Calculated properties

Cu4Pt (Immm), neutral Pt-on-Cu antisite defect (PtCu) (next to 8 Cu and 4 Pt), 35 atoms per supercell
functional: LDA
average DOS within approximately ±0.4 eV of the Fermi level: 0.388 states/eV per atom

WSiC2 (P3m1), Al substituting for Si (site 2 of 3), 1 in 12
functional: r2SCAN
average DOS within approximately ±0.4 eV of the Fermi level: 0.322 states/eV per atom

Ga3AsSb2 (P3m1), neutral Ga interstitial (Ga_i), 24 atoms per supercell
functional: PBEsol
average DOS within approximately ±0.4 eV of the Fermi level: 0.131 states/eV per atom

Ir2BaP2 (I4/mmm), neutral Ir-on-P antisite defect (IrP), 25 atoms per supercell
functional: r2SCAN
average DOS within approximately ±0.4 eV of the Fermi level: 0.301 states/eV per atom

SnGeSi (P3m1), neutral Si vacancy (VSi) (next to 4 Sn), 24 atoms per supercell
functional: LDA
average DOS within approximately ±0.4 eV of the Fermi level: 0.208 states/eV per atom

TiVO4 (Cmmm)
functional: LDA
remark: doubtful: the average over energy may be far from the value at the Fermi level itself, and can even change the other way
average DOS within approximately ±0.4 eV of the Fermi level: 0.448 states/eV per atom
degree of spin polarisation around E_F: 79.19 %

Nb4GaSe8 (F-43m)
functional: GFN1-xTB (tight binding)
average DOS within approximately ±0.4 eV of the Fermi level: 0.953 states/eV per atom

NbWSe4 (P-6m2), Sb substituting for Se (next to 3 Nb), 1 in 16
functional: LDA
average DOS within approximately ±0.4 eV of the Fermi level: 0.389 states/eV per atom

PtSnSSe3 (P3m1)
functional: r2SCAN+D3(BJ)-ATM
average DOS within approximately ±0.4 eV of the Fermi level: 0.134 states/eV per atom

ordered W0.25Mo0.75N (P-6m2)
functional: PBE
average DOS within approximately ±0.4 eV of the Fermi level: 0.387 states/eV per atom

YNi2B2C (yttrium nickel borocarbide) (I4/mmm), Au on the Ni site (AuNi), Au doping level: 25%
functional: r2SCAN
average DOS within approximately ±0.4 eV of the Fermi level: 0.442 states/eV per atom

Mo2Zr2S7Br (P3m1), middle dopant pair
functional: PBE+D3(BJ)
remark: doubtful
average DOS within approximately ±0.4 eV of the Fermi level: 0.366 states/eV per atom

L12 LaSn3 (Pm-3m), neutral Sn vacancy, 32-atom cell
functional: PBEsol
average DOS within approximately ±0.4 eV of the Fermi level: 0.542 states/eV per atom

NbTa2C3 (P-3m1), N on the C site (NC) (next to 3 Nb and 3 Ta), 1 out of 12
functional: WC
remark: doubtful: the k-mesh, or the interpolation on it, may be too coarse
average DOS within approximately ±0.4 eV of the Fermi level: 0.308 states/eV per atom

BaCaAl4 (Pmmm)
functional: PBE
average DOS within approximately ±0.4 eV of the Fermi level: 0.641 states/eV per atom

NbZrN2 (P3m1), neutral Zr-on-Nb antisite defect (ZrNb), 36 atoms per supercell
functional: PBEsol
average DOS within approximately ±0.4 eV of the Fermi level: 0.366 states/eV per atom

GaAlAsBi (R3m)
functional: LDA
average DOS within approximately ±0.4 eV of the Fermi level: 0.048 states/eV per atom

trigonal platinum dibismuthide (P31m), Pb on the Bi site (PbBi) (site 3 of 3), Pb doping level: 16.7%
functional: PBE
average DOS within approximately ±0.4 eV of the Fermi level: 0.445 states/eV per atom

PdSbTe (P213)
functional: r2SCAN
average DOS within approximately ±0.4 eV of the Fermi level: 0.429 states/eV per atom

Ag3AsO4 (silver orthoarsenate) (P-43n), Sn on the As site (SnAs), 1 out of 4
functional: r2SCAN
remark: doubtful
average DOS within approximately ±0.4 eV of the Fermi level: 0.211 states/eV per atom

Zr3TiN2 (Amm2)
functional: r2SCAN
average DOS within approximately ±0.4 eV of the Fermi level: 0.480 states/eV per atom

rock salt zirconium mononitride, O on the N site (ON), 1 out of 16
functional: PBEsol
average DOS within approximately ±0.4 eV of the Fermi level: 0.311 states/eV per atom

InHg (R-3m), neutral Hg vacancy (VHg), 32 atoms per supercell
functional: PBE
average DOS within approximately ±0.4 eV of the Fermi level: 0.440 states/eV per atom

Nb4As3P (Cm), C substituting for P, 1 in 6
functional: r2SCAN+D3(BJ)-ATM
average DOS within approximately ±0.4 eV of the Fermi level: 0.297 states/eV per atom

AuLi2P (P-3m1), biaxially strained by +1.2% in the ordered crystal's own (0001) plane
functional: PBE+D3(BJ)
average DOS within approximately ±0.4 eV of the Fermi level: 0.076 states/eV per atom

Al5Ni3 (C2/m), neutral Al vacancy (VAl) (next to 6 Al and 6 Ni), 32 atoms per supercell
functional: LDA
average DOS within approximately ±0.4 eV of the Fermi level: 0.422 states/eV per atom

Cu4KS3 (P4/mmm), I on the S site (IS) (4-fold site), 1 out of 12
functional: r2SCAN
average DOS within approximately ±0.4 eV of the Fermi level: 0.415 states/eV per atom

Mo3TiN4 (P-6m2)
functional: rSCAN
average DOS within approximately ±0.4 eV of the Fermi level: 0.427 states/eV per atom

PtAs (P6_3/mmc)
functional: PBEsol
average DOS within approximately ±0.4 eV of the Fermi level: 0.486 states/eV per atom

SrZn13 (Fm-3c), neutral Zn vacancy (12-fold site), 28-atom cell
functional: PBEsol
average DOS within approximately ±0.4 eV of the Fermi level: 0.195 states/eV per atom

ordered Si0.5Ge0.25Sn0.25 (P3m1)
functional: TPSS
average DOS within approximately ±0.4 eV of the Fermi level: 0.086 states/eV per atom

V2N3 (P-3m1), Mo on the vanadium site (Mo_V), 1 out of 14
functional: LDA
average DOS within approximately ±0.4 eV of the Fermi level: 0.460 states/eV per atom